Calculated properties

## amorphous HfO2 with 6.7 OH per nm², reaction O-H* + HfCl4 → O-HfCl3* + HCl at a full inhibitor layer of 3-hexyne (bound by hexyne + H* → C6H11*; 2.5 per nm²), 1.19 nm² cell, gas at 10 Pa
transition-state theory on r2SCAN+rVV10 results
remark: not checked against measurements; includes a rearrangement of the surface; one patch of a glass that a learned potential made; with estimated vibrations
activation energy of the reaction from the adsorbed state, from the local Arrhenius slope at 250 °C: 1.18 eV
log10 of the forward prefactor in s⁻¹ at 250 °C, with the adsorbed state as the initial state: 13.1
log k (base 10, k in s⁻¹) for the surface reaction from the adsorbed state at 250 °C: 1.8
log10(k_rev/s⁻¹) at 250 °C: 10.6
Arrhenius activation energy of the gaseous product's desorption step, 250 °C: 0.14 eV
log10(A_des / s⁻¹) for the gaseous product at 250 °C: 14.2

## OH-terminated amorphous Al2O3 (7.2 OH nm⁻²), reaction [CHO2]* + Mo(CO)6 → [CHO2]Mo(CO)5* + CO at a full inhibitor layer of HCOOH (bound by HCOOH + OH* → CHO2* + H2O; 4.5 per nm²), less one molecule per cell,, A = 1.11 nm², P = 10 Pa
transition-state theory on optB88-vdW//r2SCAN+rVV10 results
remark: not checked against measurements; an unconfirmed saddle; one patch of a glass that a learned potential made; the slab has a lower form; with estimated vibrations
activation energy of the reaction from the adsorbed state, from the local Arrhenius slope at 250 °C: 1.33 eV
log k (base 10, k in s⁻¹) for the surface reaction from the adsorbed state at 250 °C: -0.5
log10(k_rev/s⁻¹) at 250 °C: 7.7
log10 of the probability of reaction per gas-surface collision at 250 °C: -10.2

## pristine (100) surface of TiN, reaction Mo(NtBu)2(NMe2)2 → Mo(NtBu)2(NMe2)* + NMe2* (Mo(NtBu)2(NMe2)2 = bis(tert-butylimido)bis(dimethylamido)molybdenum) at a full inhibitor layer of ethanol (bound by EtOH → C2H5O* + ½ H2; 6.7 per nm²), less one molecule per cell,, A = 1.78 nm², P = 10 Pa
transition-state theory on r2SCAN+rVV10 results
remark: not checked against measurements; with estimated vibrations
activation energy of the reaction from the adsorbed state, from the local Arrhenius slope at 250 °C: 1.75 eV
log10 of the forward prefactor in s⁻¹ at 250 °C, with the adsorbed state as the initial state: 8.6
log k (base 10, k in s⁻¹) for the surface reaction from the adsorbed state at 250 °C: -8.3
log₁₀ of the forward reaction rate per surface site (s⁻¹) at 250 °C, back reaction ignored: -18.1

## clean W(110) surface, reaction Mo(PhEt)2 → C16H19Mo* + H* (by C-H scission; Mo(PhEt)2 = bis(ethylbenzene)molybdenum) at a full inhibitor layer of (dimethylamino)trimethylsilane (bound by SiMe3(NMe2) → SiC5H14N* + ½ H2; 2.0 per nm²), less one molecule per cell,, A = 1.48 nm², P = 10 Pa
transition-state theory on rev-vdW-DF2//r2SCAN+rVV10 results
remark: not checked against measurements; with estimated vibrations
activation energy of the reaction from the adsorbed state, from the local Arrhenius slope at 250 °C: 0.08 eV
log k (base 10, k in s⁻¹) for the surface reaction from the adsorbed state at 250 °C: 12.3
log10(k_rev/s⁻¹) at 250 °C: 4.3

## amorphous Si3N4 with surface densities of 4.3 NH2 and 4.3 NH per nm², reaction [C5H7O2]* + Ti(NMe2)4 → NMe2* + [C5H7O2]Ti(NMe2)3 (Ti(NMe2)4 = tetrakis(dimethylamido)titanium) at a full inhibitor layer of acetylacetone (enol) (bound by Hacac + NH2* → C5H7O2* + NH3; 3.4 per nm²), A = 1.16 nm², P = 10 Pa
transition-state theory on optB88-vdW//r2SCAN+rVV10 results
remark: not checked against measurements; from a constrained structure, not a true saddle; its edge-sharing tetrahedra may be unusually reactive; one patch of a glass that a learned potential made; the slab has a lower form; with estimated vibrations
activation energy of the reaction from the adsorbed state, from the local Arrhenius slope at 250 °C: 5.39 eV
log k (base 10, k in s⁻¹) for the surface reaction from the adsorbed state at 250 °C: -41.1
log10 of the probability of reaction per gas-surface collision at 250 °C: -51.6

## OH-terminated amorphous SiO2 (4.1 OH nm⁻²), reaction OH* + MeSO3H → O3SMe* + H2O (MeSO3H = methanesulfonic acid), A = 1.45 nm², P = 10 Pa
transition-state theory on optB88-vdW//r2SCAN+rVV10 results
remark: r2SCAN+rVV10 missed its lab check on sticking probabilities; one patch of a glass that a learned potential made; the slab has a lower form
activation energy of the reaction from the adsorbed state, from the local Arrhenius slope at 250 °C: 0.70 eV
log k (base 10, k in s⁻¹) for the surface reaction from the adsorbed state at 250 °C: 4.2
log10(k_rev/s⁻¹) at 250 °C: 8.4
log10 of the probability of reaction per gas-surface collision at 250 °C: -1.8

## clean Ru(0001) surface, reaction Ru(EtCp)(NC4H4) → C11H12NRu* + H* (by C-H scission; Ru(EtCp)(NC4H4) = (ethylcyclopentadienyl)(pyrrolyl)ruthenium) at a full inhibitor layer of acetylacetone (enol) (bound by Hacac → C5H7O2* + ½ H2; 2.5 per nm²), A = 1.57 nm², P = 10 Pa
transition-state theory on r2SCAN+rVV10 results
remark: not checked against measurements; a spectator ligand has slipped on or left its metal; an unconfirmed saddle; other bonds change too; the inhibitors move aside, over an unknown barrier; the top may be a constrained point on the way into the layer; with estimated vibrations
activation energy of the reaction from the adsorbed state, from the local Arrhenius slope at 250 °C: 1.93 eV
log10 of the forward prefactor in s⁻¹ at 250 °C, with the adsorbed state as the initial state: 12.6
log k (base 10, k in s⁻¹) for the surface reaction from the adsorbed state at 250 °C: -5.9
log10(k_rev/s⁻¹) at 250 °C: 8.3
log10 of the probability of reaction per gas-surface collision at 250 °C: -16.0

## clean Cu(111) surface, reaction CoCp2 → C10H9Co* + H* (by C-H scission; CoCp2 = bis(cyclopentadienyl)cobalt) at a full inhibitor layer of aniline (bound by aniline → C6H6N* + ½ H2; 5.4 per nm²), less one molecule per cell,, A = 1.48 nm², P = 10 Pa
transition-state theory on rev-vdW-DF2//r2SCAN+rVV10 results
remark: not checked against measurements; a higher saddle may lie on the way; an unconfirmed saddle; with estimated vibrations
activation energy of the reaction from the adsorbed state, from the local Arrhenius slope at 250 °C: 3.67 eV
log k (base 10, k in s⁻¹) for the surface reaction from the adsorbed state at 250 °C: -24.1
log10(k_rev/s⁻¹) at 250 °C: 9.1
log10 of the probability of reaction per gas-surface collision at 250 °C: -34.3